Simulation summary

- O vacancy holding one H in amorphous In-Al oxide (In:Al = 2:1), per-site values, averaged: DD-PBE0 (remark: a learned potential made the glass; not checked against measurements; leaves out levels buried in the valence band, so may be too shallow; some of its traps are shallow in r2SCAN, and may ionise in a larger cell) filled Kohn-Sham defect level relative to the conduction band minimum (charge -1) -1.86 eV
- an O vacancy in amorphous In-Ga-Zn oxide (In:Ga:Zn = 5:1:3), mean over 4 sites with 3 In + 1 Zn around the O site: HSE06 hybrid DFT (remark: a learned potential made the glass; probably too shallow; leaves out levels buried in the valence band; some of its traps are shallow in r2SCAN, and may ionise in a larger cell) filled Kohn-Sham defect level relative to the conduction band minimum (charge 0) -0.89 eV
- an O vacancy in amorphous In-Sn-Zn oxide (In:Sn:Zn = 1:1:1), mean over sites: HSE06 (relaxed in HSE06) (remark: a learned potential made the glass; probably too shallow; leaves out levels buried in the valence band, so may be too shallow; some of its traps are shallow in r2SCAN, and may ionise in a larger cell) filled Kohn-Sham defect level relative to the conduction band minimum (charge 0) -0.98 eV
- H_i defect in amorphous In-Mg-Zn oxide, cation ratio In:Mg:Zn = 3:1:2, per-site values, averaged: r2SCAN meta-GGA (remark: a learned potential made the glass; not checked against measurements; leaves out levels buried in the valence band, so may be too shallow; some of its traps are shallow in r2SCAN, and may ionise in a larger cell) filled Kohn-Sham defect level relative to the conduction band minimum (charge -1, as a hydroxyl beside two trapped electrons) -0.25 eV
- amorphous SnO2 containing an H_i defect, per-site values, averaged: HSE06 hybrid DFT (remark: a learned potential made the glass; not checked against measurements; leaves out levels buried in the valence band, so may be too shallow; some of its traps are shallow in r2SCAN, and may ionise in a larger cell) filled Kohn-Sham defect level relative to the conduction band minimum (charge -1, as a hydroxyl beside two trapped electrons) -0.92 eV
- oxygen vacancy in amorphous indium–scandium oxide (In:Sc atomic ratio 5:1), mean across 3 O positions with 4-fold coordination by In: HSE06 hybrid DFT (remark: a learned potential made the glass; probably too shallow; leaves out levels buried in the valence band) filled Kohn-Sham defect level relative to the conduction band minimum (charge 0) -1.09 eV
- O vacancy holding one H in amorphous In-Ta oxide (In:Ta = 5:1), per-site values, averaged: DD-PBE0 (remark: a learned potential made the glass; not checked against measurements; leaves out levels buried in the valence band, so may be too shallow) filled Kohn-Sham defect level relative to the conduction band minimum (charge -1) -1.84 eV